[r2SCAN-D4/SMD//B3LYP-D4 with 12 explicit outer waters] association equilibrium [Ru(C₆H₄O₂)₂(H₂O)₂]⁻ + C₆H₄O₂²⁻ ⇌ [Ru(C₆H₄O₂)₃]³⁻ + 2 H₂O in water, ligand, in any protonation state: catecholate (remark: the same calculation in ωB97M-V/SMD missed its lab check; the method's mean absolute error on like measurements is 2.9 log units): decadic logarithm of the complexation constant at 25 °C = 5.0
[optB88-vdW//rev-vdW-DF2] WO₂_ad on the Si termination of tetragonal WSi₂(112) already bearing O adatoms at an areal density of 12.9 nm⁻², A = 1.24 nm² (remark: the same calculation in rev-vdW-DF2 missed its lab check on clean surfaces; the surface itself rearranges; the layer rearranges into a higher form than its reference, and a lower one may exist; may include a further rebuilding of the surface): adsorption energy, with more negative values meaning stronger binding = -3.99 eV
[r2SCAN+rVV10] alpha-cristobalite SiO₂ (101) surface, single silanol coverage 4.9 /nm², reaction O-WCl4* + BEt3 → O-WEtCl3* + BEt2Cl (ligand swap with a co-reactant; following O-H* + WCl5 → O-WCl4* + HCl; the grafted W is bonded to one O and one OH of the surface), surface supercell of 1.63 nm² (remark: the reference surface relaxed to a lower form): TS distance between the W and C atoms that become bonded = 2.27 angstrom, TS distance between the B and Cl atoms that become bonded = 1.90 angstrom, TS bond length of the C–B bond that is cleaved = 2.20 angstrom, TS bond length of the W–Cl bond that is cleaved = 2.50 angstrom, lower bound on the imaginary vibrational wavenumber of the transition state = 126 1/cm
[r2SCAN+rVV10] orthorhombic Pca2₁ ZrO₂, lattice-matched to the polar phase's (011) plane under +2% biaxial strain, in its own preferred orientation by energy: Bader charge of Zr (average) = 2.69 e, Bader charge of O (average) = -1.35 e
[HSE06 hybrid DFT] gallium nitride, P-for-N substitution neighboring a Mn-for-Ga substitution (P(N)–Mn(Ga)), net charge +1, electron spin 3/2, roughly Cs local symmetry: total spin-up minus spin-down population of the Ga atoms = 0.09 electrons, total spin-up minus spin-down population of the Mn atoms = 3.18 electrons, total spin-up minus spin-down population of the N atoms = -0.08 electrons, total spin-up minus spin-down population of the P atoms = -0.18 electrons
[PBEsol on HSE06 geometries] A-type lanthanum oxide, native O interstitial neighboring a Ge-for-La substitution (Oᵢ–Ge(La)), charge 0, spin 1/2, about C1 symmetry, nucleus: La with 8 O at 2.39 to 2.82 Å, 2.82 Å from the atom with the most spin, mean of 2 alike (remark: this charge is never the stable one): net spin within the atom's Voronoi cell = -0.006 electrons
[ωB97M(2) with measured sublimation enthalpies and rev-vdW-DF2's formation energy of the solid] reaction Ti(N(CH3)2)3Cp(g) + 2 SiH4(g) → TiSi2(s) + C2H4(g) + 3 HCN(g) + 6 CH4(g) (remark: the same calculation in ωB97M-V missed its lab check): reaction enthalpy at 298 K = -0.71 eV
[r2SCAN meta-GGA] HZO in Pc, monoclinic, H interstitial neighboring a F-for-O substitution (Hᵢ–F(O)), 1Hf+2Zr-coordinated O site (mean 2.11 Å), net spin polarization 1 μB in the -1 charge state and 0 μB in the -2 charge state (remark: one charge is never the lowest (negative U); such energies were too low in their lab check): vertical photoionization energy for electron emission from charge state -2 = 1.51 eV
[r2SCAN with half a core hole] non-crystalline Ga-Zn oxide of metal composition Ga:Zn = 1:2, O atom (of a hydroxyl; neighbours Zn at 1.91 Å (which has 4 O), Zn at 1.96 Å (4 O); H at 0.984 Å; 0.98 Å from the defect) at interstitial H (charge +1; as a hydroxyl; nearest metals Zn at 2.3 Å, Zn at 2.4 Å, Ga at 2.5 Å, Zn at 2.8 Å and Zn at 3.0 Å), 1 eV smearing, energy calibration from the experimental ZnO peak position (remark: not checked against measurements; a learned potential made the glass): O K-edge XANES peak height (absolute cross section, peak 1 of 2) = 1.02 Mb, X-ray absorption cross-section σ at the 2nd of 2 O K-edge peaks = 1.22 Mb
[r2SCAN ΔSCF on r2SCAN+rVV10 geometries] hydroxylated monoclinic HfO2(-111), with 2.3 terminal OH, 2.3 bridging OH and 2.3 H2O per nm², N atom (in C12H33HfN4; bonded to 2 C and Hf, and to Hf of the surface) of reacted Hf(NEtMe)4 (turned into C12H33HfN4 (with H from the slab, on Hf and O)), coverage 0.76 per nm² (remark: not checked against measurements; other products may be lower): N 1s core-level shift relative to N bonded to 2 C and one Hf in gas-phase Hf(NEtMe)4 = -0.15 eV, N 1s binding energy shift excluding final-state screening, with respect to N bonded to 2 C and Hf in gas-phase TEMAHf = 0.95 eV, final-state contribution to the N 1s core-level shift relative to N bonded to 2 C and Hf in gas-phase Hf(NEtMe)4 = -1.10 eV
[r2SCAN+rVV10] HF-covered tetragonal SrTiO₃(001), TiO₂-terminated, at 7.4 HF per nm², starting from the bare surface, cell area 1.21 nm² (remark: a rebuilt layer, which a real surface needn't reach; from a provisional projection): arithmetic mean of the H-O ICOHP over added H atoms bonded to 1 O = -9.16 eV, ⟨ICOBI⟩(H–O), added H, CN_O = 1 = 0.75
[HSE06-D3(BJ)//r2SCAN+rVV10] β-Si₃N₄(0001) terminated with 6.0 NH₂ and 6.0 NH groups per nm², reaction Ta-N-H* + TiCl4 → Ta-N-TiCl3* + HCl (next cycle's ligand exchange; following N-H* + TaCl5 → N-TaCl4* + HCl and then N-TaCl4* + NH3 → N-TaCl3(NH2)* + HCl and then N-TaCl3(NH2)* + NH3 → N-TaCl2(NH2)2* + HCl and then N-TaCl2(NH2)2* + NH3 → N-TaCl(NH2)3* + HCl and then N-TaCl(NH2)3* + NH3 → N-Ta(NH2)4* + HCl; the grafted Ta is bonded to one NH of the surface), simulation cell of area 1.50 nm²: calculated thin-slab E_g including surface states prior to reaction = 4.10 eV, highest occupied level of the slab relative to the vacuum level before the reaction = -4.96 eV, slab LUMO energy relative to vacuum before the reaction step = -0.86 eV, calculated thin-slab E_g including surface states after reaction and desorption of any gaseous byproduct = 2.57 eV, slab HOMO energy vs. vacuum after reaction (any gas-phase product removed) = -5.68 eV, slab LUMO energy relative to vacuum after the reaction step (any gaseous product removed) = -3.11 eV
[rev-vdW-DF2] reaction MoHCp(CO)3* → MoCp(CO)3* + H* on Mo(110) precovered with 9.1 CO per nm², A = 1.75 nm² (remark: this method missed its lab check on clean surfaces' barriers; any barrier to entering the layer is left out): apparent activation barrier, referenced to the gas-phase reactant = -4.04 eV
[CCSD(T)//ωB97X-D3(BJ)] gas-phase dissociative electron attachment e⁻ + GeMe3(NCO) → GeMe2(NCO)⁻ + CH3 (remark: not checked against measurements): 0 K thermochemical limit for the reaction = 1.33 eV
[HSE06 hybrid DFT] Al₂O₃/GaN(0001) interface, Al atom (bonded to 5 O at 1.81 to 1.92 Å; 2.3 Å from the defect's centre; 4.4 Å into the amorphous Al2O3 from the interface at the Ga face (0001) of GaN) at interstitial H (charge +1; 5.3 Å into the amorphous Al2O3 from the interface at the N face (000-1) of GaN) in a stack (remark: one small model of the interface; the glass has partly ordered; includes a wider rearrangement of the stack): ground-state intrinsic atomic orbital (IAO) charge on the aluminum atom = 1.35 e
[r2SCAN meta-GGA] an extra P atom in amorphous W4N, relaxed from the largest voids, mean over sites (remark: this method missed its lab check; a learned potential made the glass; some hops don't start from their lowest state; single hops understate the barrier to diffusion): lowest single-hop migration barrier = 1.53 eV, saddle-point energy of the lowest-barrier hop relative to bulk P = 0.89 eV
[rev-vdW-DF2//r2SCAN+rVV10] RuAl(110) with 4.0 F per nm² on its terrace, etch step *RuF + *F → RuF2(g) (the Ru is an adatom, and takes F from the terrace), 1.00 nm² cell (remark: not checked against measurements; its electronic state is in doubt; r2SCAN+rVV10's magnetism here may be an artefact): ΔE_r for forming the adsorbed products, before they desorb = 1.12 eV, ΔE_rxn with the product adsorbed in its lowest-energy form found = 0.28 eV
[harmonic transition-state theory on RPBE//rev-vdW-DF2] AlI* → Al* + I* step on Al/Co-terminated CoAl(110) carrying a preadsorbed oxygen density of 6.6 per nm², A = 0.91 nm² (remark: any barrier to entering the layer is left out): base-10 logarithm of the reaction probability per incident gas molecule at 300 °C, if not blocked by the layer = 0.0
[r2SCAN meta-GGA] polar o-ZrO₂ co-doped on the cation sublattice with Y (6.25%) and V (6.25%), stress-free, one Zr₂₈Y₂V₂O₆₄ SQS, homogeneous ferroelectric reversal, oxygen shifting across the cation planes via the Pbcm phase (remark: not checked against measurements): polarisation switching barrier = 127.6 meV per formula unit, relative energy of the reversed state (initial state = 0, dopants not redistributed) = 5.8 meV per formula unit, c-axis spontaneous polarization, half the polarization change on switching = 82.5 μC cm⁻²
[r2SCAN+rVV10 on r2SCAN geometries] copper in Fm-3m, cubic, brittle cleavage along a (100) sheet of Ga solutes occupying Cu lattice sites, gallium sheet concentration 3.92/nm², equivalent to 1 in every 4 primitive planar cells, neutral supercell, split at an interlayer distance of 1.79 Å (remark: not checked against measurements): rigid ΔW_sep per Ga atom (doped minus pure crystal) = -0.44 eV, σ_max of the rigid traction–separation curve (estimated at the r²SCAN peak position) = 23.4 GPa, relative change in peak traction compared with the pure crystal, estimated at the r2SCAN peak opening = -7.5 %
[RPBE//rev-vdW-DF2] MoP(PF₃)₂* → Mo(PF₃)₂* + P* on the Mo/N-terminated β-Mo₂N(001) surface (remark: this method puts whole depositions too far uphill): reaction energy for separately adsorbed reactants and products = 0.17 eV
[HSE06 on r2SCAN geometries] non-crystalline In-Zn oxide of metal composition In:Zn = 1:2, O atom (bonded to 2 In and 1 Zn; 1.65 Å from the defect) at interstitial H (charge +1; as a hydroxyl; nearest metals Zn at 2.2 Å, Zn at 2.5 Å, In at 2.6 Å, In at 2.6 Å and In at 2.8 Å) (remark: such values missed their lab check; a learned potential made the glass): NQCC C_Q for ¹⁷O = 3.85 MHz
[r2SCAN+rVV10] Mg-doped layered hexagonal BeO (8.33% of cation sites, layers held flat), fully relaxed Be₄₄Mg₄O₄₈ supercell, one special quasi-random structure (remark: not checked against measurements): total energy relative to the wurtzite structure = 270.0 meV per formula unit
[r2SCAN meta-GGA] Ca-Hf co-doped wurtzite AlN with 16.7% Ca and 16.7% Hf on the cation sites, (0001) film under +2% biaxial strain, one quasirandom Al₃₂Ca₈Hf₈N₄₈ supercell, lowest of the unconstrained polarization-reversal paths found, 48 f.u. reversed (remark: not checked against measurements): polarisation switching barrier = 40.5 meV per formula unit
[r2SCAN+rVV10] Ge(100)-(2×1), with one SH and one H on each dimer, and every SH on the same side of the row, etch step (*Ge)2(*GeH)Ge(SH) + HCl(g) → (*Ge)2GeCl(SH) + *GeH2 (HCl breaking the Ge-Ge dimer bond), at a site where one Ge atom starts bonded to S at 2.26, Ge at 2.45, Ge at 2.46, Ge at 2.50 Å, 1.28 nm² cell: ZPE correction to E_a (from the adsorbed state) = -0.09 eV, zero-point energy correction to the transition-state energy, relative to the separated reactants = -0.04 eV, zero-point correction to the adsorption energy before reaction = 0.05 eV, zero-point correction to ΔE_r, infinitely separated reactants to product = 0.06 eV
[r2SCAN-D4//ωB97X-D3(BJ)] prereaction complex for the insertion NiCl₂(g) + SiF₂(g) → Ni(SiClF₂)Cl(g), triplet spin state (remark: not checked against measurements): relative enthalpy at 298 K (vs. separated reactants) = -62.7 kJ/mol
[TASK] vacant N site near the interface of Si₃N₄ on both polar faces of GaN, distance from interface 1 3.9 Å, within GaN, (0001) Ga-face in contact with Si₃N₄ (remark: one site in one model; shallow levels aren't counted): equilibrium charge state with E_F = E_VBM of GaN = 1 e, q (E_F at GaN CBM) = -1 e
[optB86b-vdW] 4L InSe (AbbA/BccB/AbbA/BaaB), site order: bottom to top, uppercase = anion (remark: not checked against measurements; sensitive to the choice of valence shells): layer-layer binding energy per vdW interface = 18.72 meV/Å^2
[r2SCAN-D4//ωB97X-D3(BJ)] gas-phase dissociative ionization e⁻ + Ti(OMe)4(AsH3) → Ti(OMe)3(AsH3)⁺ + OCH3 + 2 e⁻ (remark: not checked against measurements): 0 K thermochemical limit for the reaction = 9.16 eV
[r2SCAN+rVV10] Al₄Sb₃As in P-43m, cubic, Ru interstitial (Ruᵢ), ordered phase of the alloy: QTAIM charge of the Ru atom with the defect in the +2 charge state = -0.42 e, QTAIM charge of the Ru atom with the defect in the +1 charge state = -0.53 e, QTAIM charge of the Ru atom with the defect in the 0 charge state = -0.65 e, QTAIM charge of the Ru atom with the defect in the -1 charge state = -1.34 e
[r2SCAN meta-GGA] Mo(110)/m-HfO₂(010)/Mo(110) stack with 5.6 extra O atoms per nm², O atom (bonded to 3 Hf at 2.04 to 2.13 Å; 2.6 Å from the defect's centre; 3.8 Å into the monoclinic HfO2(010) from the electrode's outer plane) at interstitial H (1.6 Å into the monoclinic HfO2(010) from the electrode's outer plane) in a stack (remark: one small model of the interface): ground-state Bader charge of O = -1.34 e, electron gain on the core-hole atom in bands within about 1 eV of the Fermi level = 0.00
[r2SCAN meta-GGA] sapphire (alumina), C-for-O substitution (C(O)), μ_tot(q = 0) = 2 μB, μ_tot(q = -1) = 1 μB: mass-weighted displacement ΔQ between charge states 0 and -1 = 1.47 amu^½ Å, maximum atomic displacement between charge states 0 and -1 = 0.11 angstrom